Computed values

r2SCAN + spin-orbit coupling gives electrons in Bi3Te2S [P-3m1] (remark: The undoped crystal's own electrons and holes change the coefficient by 10 μV/K or more up to 10²⁰ per cm³ at 300 K, up to 10²⁰ at 600 K and up to 10²¹ at 900 K, and the second set's often at heavier doping and lower temperature too. Those values, of which some even have their sign reversed, hang on the gap, and on giving electrons and holes the same relaxation time. r2SCAN usually makes a gap too narrow. HSE06 gives these bands a gap of 0.04 eV) a Seebeck coefficient at 300 K (doping 1e+19 per cm³) of 43 μV/K and a Seebeck coefficient at 300 K (doping 1e+21 per cm³) of -29 μV/K.
HSE06 + spin-orbit coupling predicts that conduction electrons in ScRhSi2 [Pnma, #62] has a Seebeck coefficient at 300 K (doping 1e+18 per cm³) of 2 μV/K, a Seebeck coefficient at 300 K (doping 1e+19 per cm³) of 2 μV/K, a Seebeck coefficient at 300 K (doping 1e+20 per cm³) of 2 μV/K and a Seebeck coefficient at 300 K (doping 1e+21 per cm³) of 3 μV/K.
r2SCAN + spin-orbit coupling gives hole carriers in Bi2Ge3Te6 [R-3m, #166] (remark: The undoped crystal's own electrons and holes change the coefficient by 10 μV/K or more up to 10¹⁸ per cm³ at 300 K, up to 10²⁰ at 600 K and up to 10²⁰ at 900 K, and the second set's often at heavier doping and lower temperature too. Those values hang on the gap, and on giving electrons and holes the same relaxation time. r2SCAN usually makes a gap too narrow. HSE06 gives these bands a gap of 0.19 eV) a Seebeck coefficient at 300 K (doping 1e+21 per cm³) of 40 μV/K.
HSE06 + spin-orbit coupling predicts that hole carriers in Hg2GeSiAs4 [I-4, #82] has a Seebeck coefficient at 300 K (doping 1e+18 per cm³) of 290 μV/K, a Seebeck coefficient at 300 K (doping 1e+19 per cm³) of 161 μV/K, a Seebeck coefficient at 300 K (doping 1e+20 per cm³) of 85 μV/K and a Seebeck coefficient at 300 K (doping 1e+21 per cm³) of 36 μV/K.
HSE06 + spin-orbit coupling gives hole carriers in Ag2HgGeSe2S2 [Fmm2, #42] a Seebeck coefficient at 300 K (doping 1e+18 per cm³) of 535 μV/K, a Seebeck coefficient at 300 K (doping 1e+19 per cm³) of 343 μV/K, a Seebeck coefficient at 300 K (doping 1e+20 per cm³) of 187 μV/K and a Seebeck coefficient at 300 K (doping 1e+21 per cm³) of 75 μV/K.
HSE06 + spin-orbit coupling predicts that hole carriers in C8H7CuO2S [Pc, #7] has a Seebeck coefficient at 300 K (doping 1e+18 per cm³) of 490 μV/K, a Seebeck coefficient at 300 K (doping 1e+19 per cm³) of 291 μV/K and a Seebeck coefficient at 300 K (doping 1e+20 per cm³) of 98 μV/K.
r2SCAN + spin-orbit coupling gives hole carriers in In4Te3 [Pnnm, #58] (remark: The undoped crystal's own electrons and holes change the coefficient by 10 μV/K or more up to 10¹⁸ per cm³ at 600 K and up to 10¹⁹ at 900 K, and the second set's often at heavier doping and lower temperature too. Those values, of which some even have their sign reversed, hang on the gap, and on giving electrons and holes the same relaxation time. r2SCAN usually makes a gap too narrow. HSE06 gives these bands a gap of 0.44 eV) a Seebeck coefficient at 300 K (doping 1e+21 per cm³) of 8 μV/K.
HSE06 + spin-orbit coupling predicts that holes in Ca2Bi2Se5 [P-3m1] has a Seebeck coefficient at 300 K (doping 1e+21 per cm³) of 28 μV/K.
HSE06 + spin-orbit coupling gives electrons in BiB3O6 [Pca21] a Seebeck coefficient at 300 K (doping 1e+18 per cm³) of -603 μV/K, a Seebeck coefficient at 300 K (doping 1e+19 per cm³) of -405 μV/K, a Seebeck coefficient at 300 K (doping 1e+20 per cm³) of -208 μV/K and a Seebeck coefficient at 300 K (doping 1e+21 per cm³) of -52 μV/K.
HSE06 + spin-orbit coupling predicts that hole carriers in BaBiNbO6 [P-31c, #163] (remark: The holes are so heavy that they may hop rather than move in bands, which the calculation assumes) has a Seebeck coefficient at 300 K (doping 1e+18 per cm³) of 792 μV/K, a Seebeck coefficient at 300 K (doping 1e+19 per cm³) of 594 μV/K, a Seebeck coefficient at 300 K (doping 1e+20 per cm³) of 397 μV/K and a Seebeck coefficient at 300 K (doping 1e+21 per cm³) of 209 μV/K.
HSE06 + spin-orbit coupling gives hole carriers in PdO2 [Pnnm, #58] a Seebeck coefficient at 300 K (doping 1e+18 per cm³) of 617 μV/K, a Seebeck coefficient at 300 K (doping 1e+19 per cm³) of 420 μV/K, a Seebeck coefficient at 300 K (doping 1e+20 per cm³) of 234 μV/K and a Seebeck coefficient at 300 K (doping 1e+21 per cm³) of 122 μV/K.
r2SCAN + spin-orbit coupling predicts that conduction electrons in ZnS [P3m1, #156] has a Seebeck coefficient at 300 K (doping 1e+18 per cm³) of -282 μV/K, a Seebeck coefficient at 300 K (doping 1e+19 per cm³) of -110 μV/K and a Seebeck coefficient at 300 K (doping 1e+20 per cm³) of -30 μV/K.
r2SCAN + spin-orbit coupling predicts that holes in BiSb3Te6 [R-3m] (remark: The undoped crystal's own electrons and holes change the coefficient by 10 μV/K or more up to 10¹⁸ per cm³ at 300 K, up to 10¹⁹ at 600 K and up to 10²⁰ at 900 K, and the second set's often at heavier doping and lower temperature too. Those values hang on the gap, and on giving electrons and holes the same relaxation time. r2SCAN usually makes a gap too narrow. HSE06 gives these bands a gap of 0.14 eV) has a Seebeck coefficient at 300 K (doping 1e+21 per cm³) of 30 μV/K.
r2SCAN + spin-orbit coupling predicts that conduction electrons in HfSiSe [P4/nmm, #129] (remark: The undoped crystal's own electrons and holes change the coefficient by 10 μV/K or more up to 10²¹ per cm³ at 300 K, up to 10²¹ at 600 K and up to 10²¹ at 900 K, and the second set's often at heavier doping and lower temperature too. Those values hang on the overlap, and on giving electrons and holes the same relaxation time. r2SCAN can close a real gap. HSE06 gives these bands no gap) has a Seebeck coefficient at 300 K (doping 1e+21 per cm³) of 0 μV/K.
r2SCAN + spin-orbit coupling gives hole carriers in BiSbTe3 [P2/m, #10] (remark: The undoped crystal's own electrons and holes change the coefficient by 10 μV/K or more up to 10¹⁹ per cm³ at 300 K, up to 10²⁰ at 600 K and up to 10²⁰ at 900 K, and the second set's often at heavier doping and lower temperature too. Those values hang on the gap, and on giving electrons and holes the same relaxation time. r2SCAN usually makes a gap too narrow. HSE06 gives these bands a gap of 0.12 eV) a Seebeck coefficient at 300 K (doping 1e+21 per cm³) of 33 μV/K.
r2SCAN + spin-orbit coupling predicts that conduction electrons in Sn5TeSe4 [C2/m, #12] (remark: The undoped crystal's own electrons and holes change the coefficient by 10 μV/K or more up to 10¹⁸ per cm³ at 300 K, up to 10¹⁹ at 600 K and up to 10²⁰ at 900 K, and the second set's often at heavier doping and lower temperature too. Those values hang on the gap, and on giving electrons and holes the same relaxation time. r2SCAN usually makes a gap too narrow. HSE06 gives these bands a gap of 0.14 eV) has a Seebeck coefficient at 300 K (doping 1e+21 per cm³) of -34 μV/K.
HSE06 + spin-orbit coupling predicts that hole carriers in YAsTe [Pnma, #62] has a Seebeck coefficient at 300 K (doping 1e+18 per cm³) of -6 μV/K and a Seebeck coefficient at 300 K (doping 1e+20 per cm³) of -4 μV/K.
HSE06 + spin-orbit coupling gives conduction electrons in Ag2HgSnSe2S2 [Fmm2, #42] a Seebeck coefficient at 300 K (doping 1e+20 per cm³) of -22 μV/K.
HSE06 + spin-orbit coupling predicts that holes in Sr2OI2 [Ibam] has a Seebeck coefficient at 300 K (doping 1e+18 per cm³) of 492 μV/K, a Seebeck coefficient at 300 K (doping 1e+19 per cm³) of 299 μV/K, a Seebeck coefficient at 300 K (doping 1e+20 per cm³) of 143 μV/K and a Seebeck coefficient at 300 K (doping 1e+21 per cm³) of 78 μV/K.
HSE06 + spin-orbit coupling predicts that hole carriers in 4H-Ge has a Seebeck coefficient at 300 K (doping 1e+18 per cm³) of 354 μV/K, a Seebeck coefficient at 300 K (doping 1e+19 per cm³) of 190 μV/K and a Seebeck coefficient at 300 K (doping 1e+20 per cm³) of 66 μV/K.
HSE06 + spin-orbit coupling predicts that hole carriers in SnS2 [R-3m, #166] has a Seebeck coefficient at 300 K (doping 1e+18 per cm³) of 713 μV/K, a Seebeck coefficient at 300 K (doping 1e+19 per cm³) of 514 μV/K, a Seebeck coefficient at 300 K (doping 1e+20 per cm³) of 318 μV/K and a Seebeck coefficient at 300 K (doping 1e+21 per cm³) of 138 μV/K.
HSE06 + spin-orbit coupling gives electrons in CuScOSe [P4/nmm] a Seebeck coefficient at 300 K (doping 1e+18 per cm³) of -663 μV/K, a Seebeck coefficient at 300 K (doping 1e+19 per cm³) of -465 μV/K, a Seebeck coefficient at 300 K (doping 1e+20 per cm³) of -271 μV/K and a Seebeck coefficient at 300 K (doping 1e+21 per cm³) of -104 μV/K.
r2SCAN + spin-orbit coupling predicts that hole carriers in Bi3SeS3 [P21/m, #11] (remark: The undoped crystal's own electrons and holes change the coefficient by 10 μV/K or more up to 10²¹ per cm³ at 300 K, up to 10²¹ at 600 K and up to 10²¹ at 900 K, and the second set's often at heavier doping and lower temperature too. Those values, of which some even have their sign reversed, hang on the overlap, and on giving electrons and holes the same relaxation time. r2SCAN can close a real gap. HSE06 gives these bands no gap) has a Seebeck coefficient at 300 K (doping 1e+18 per cm³) of -2 μV/K and a Seebeck coefficient at 300 K (doping 1e+19 per cm³) of -2 μV/K.